Within MS1, Sr2BiSbV2O10 [#1] (remark: doubtful: it includes the strain energy of another functional's geometry) is found to have an energy of mixing from SrBiVO5 and SrSbVO5 in the P-1 structure of -3.192 meV/atom.